- Ga2AlAs2Sb in Cm: DFT (PBE) effective mass of electrons 0.03 m_e
- SnPtS4 in P3m1, trigonal: DFT (LDA) effective mass of electrons 0.53 m_e